Simulation summary

At the r2SCAN level, rhombohedral Hf₃Zr₄TaN₈ (space group R-3m, no. 166) shows a colour CIELAB (L*) of 96, a colour CIELAB (a*) of -1, a colour CIELAB (b*) of 7 and a colour CIELAB (C*) of 7. According to r2SCAN, monoclinic ordered Rb₀.₅Li₁.₅S (space group C2/m, no. 12) has a mean Bader charge (Rb) of 0.81 e, a mean Bader charge (Li) of 0.87 e and a mean Bader charge (S) of -1.71 e. According to r2SCAN+U+rVV10, triclinic TiICl₂ (space group P-1, no. 2) has an electron mass (at 11° from b) of 3.6 m_e, an electron mass (at 14° from the normal to the bc plane) of 5.1 m_e and an electron mass (at 6° from the normal to the ab plane) of 25 m_e. According to r2SCAN+rVV10, Rb2CeThS4 (space group P2/m) has a volume of 29 Å³/atom. At the r2SCAN level, trigonal K₂CeAs₂O₆ (space group P-3m1, no. 164) shows an electron density of states mass of 48 m_e, an effective density of conduction states at 300 K of 8.3e+21 per cm³, a distance to the next conduction band of 0.18 eV, a hole mass of 3.0 m_e, a hole density of states mass of 7.6 m_e and an effective density of valence states at 300 K of 5.2e+20 per cm³. At the r2SCAN level, trigonal Ba₃Sc₂NpO₉ (space group P-3m1, no. 164) shows a volume of 15 Å³/atom. According to r2SCAN, LaNiAuSi2 (space group I-4m2) has a resistivity times mean free path along worst axis of 15.7 ×10⁻¹⁶ Ω m². According to r2SCAN+rVV10 shifted to the HSE06 gap, Rb2CeNpS4 (space group P2/m) has a refractive index at long wavelengths of 2.17, an electronic permittivity of 4.72, a refractive index at 589 nm of 2.35, a birefringence at long wavelengths of 0.222, a birefringence at 589 nm of 0.379 and an onset of direct absorption at 1 per μm of 2.53 eV. At the r2SCAN level, rhombohedral YNiCuZn (space group R3m, no. 160) (remark: metallic, and in good metals electrons carry most of the heat) shows an electronic thermal conductivity by Wiedemann Franz at 300 K of 50 W/(m K), a bulk over shear modulus of 2.49, a longitudinal sound speed of 4.55 km/s, a transverse sound speed of 2.33 km/s, a mean sound speed of 2.61 km/s, a Debye temperature of 303 K and a minimum lattice thermal conductivity of 0.78 W/(m K). According to r2SCAN, monoclinic Ni₄Pd₅Pt₂ (space group C2/m, no. 12) has a states at the Fermi level per eV per atom of its element (Ni 3d) of 0.91, a states at the Fermi level per eV per atom of its element (Pd 4d) of 0.54 and a states at the Fermi level per eV per atom of its element (Pt 5d) of 0.62. At the r2SCAN level, tetragonal Ga₂MoO₆ (space group P4₂/mnm, no. 136) shows an electron mass (in the ab plane) of 1.3 m_e and an electron mass (along c) of 0.40 m_e. At the r2SCAN level, orthorhombic Ba₂AgF₈ (space group Immm, no. 71) shows a net moment of 0.0 μB/atom. At the r2SCAN level, Sc2Zn6Sn3 (space group P-62m) shows a volume of 19 Å³/atom. At the r2SCAN level, orthorhombic Sc₄GaCBi (space group Cmcm, no. 63) shows a nearest neighbours (Sc–C) of 2.21 Å, a nearest neighbours (Sc–Ga) of 2.97 Å and a nearest neighbours (Sc–Bi) of 2.98 Å. According to r2SCAN, cubic Co₂Al₃Si (space group Fd-3m, no. 227) has an electrons per atom (filled shells, Co 3d) of 8.1, a band centre from the Fermi level (filled shells, Co 3d) of -2.52 eV, an electrons per atom (filled shells, Al 3p) of 2.2, a band centre from the Fermi level (filled shells, Al 3p) of -5.13 eV, an electrons per atom (filled shells, Si 3p) of 2.9 and a band centre from the Fermi level (filled shells, Si 3p) of -5.60 eV. At the r2SCAN level, orthorhombic Mn₂TeSe₂ (space group Immm, no. 71) shows a log moment slope with log volume of 0.34 and a hydrostatic bulk modulus of 39.7 GPa.